| crystal | symmetry | system | method | remark | result |
|---|---|---|---|---|---|
| Cu4LaMg2Sm | #187 | +1% strain applied along the [0001] axis | DFT (LDA) | - | electronic density of states near the Fermi level (within about 0.2 eV) 2.110 states/eV per atom; spin polarisation near the Fermi level 73.23 %; maximum local spin moment 5.546 Bohr magnetons |
| α′-Ag3In | - | - | LAK | - | electronic density of states near the Fermi level (within about 0.2 eV) 0.283 states/eV per atom; ⟨vF⟩ 13.12 10⁵ m/s |
| AsGaIn2P2 | #71 | pressurized to 10 GPa | DFT-r2SCAN | - | electronic density of states near the Fermi level (within about 0.2 eV) 0.448 states/eV per atom |
| Cd2Ga3Zn3 | #155 | +2% equibiaxial strain in (0001) | DFT-PBEsol | doubtful | electronic density of states near the Fermi level (within about 0.2 eV) 0.352 states/eV per atom; energy relative to the unstrained structure 1.488 meV/atom |
| RhTi2V3 | #166 | same cell size and shape as Hf2V3Rh | WC | - | electronic density of states near the Fermi level (within about 0.2 eV) 0.715 states/eV per atom |
| IPPbZr | #160 | - | DFT-HSE06 | - | electronic density of states near the Fermi level (within about 0.2 eV) 0.319 states/eV per atom; ⟨vF⟩ 4.191 10⁵ m/s |
| MgNi7 | #225 | +1% equibiaxial strain in (001) | DFT-r2SCAN | - | electronic density of states near the Fermi level (within about 0.2 eV) 0.975 states/eV per atom; spin polarisation near the Fermi level -66.69 %; maximum local spin moment 0.758 Bohr magnetons |
| AlGd2Rh3 | #166 | - | DFT-PBEsol | - | electronic density of states near the Fermi level (within about 0.2 eV) 0.459 states/eV per atom; spin polarisation near the Fermi level -0.76 %; maximum local spin moment 6.807 Bohr magnetons |